AlEt2Cl adsorbed on bare Cu(111), coverage 1.14 × 10¹⁴ cm⁻², molecular state | rev-vdW-DF2 | shortest bond from adsorbate Cl to surface Cu: 2.42 Å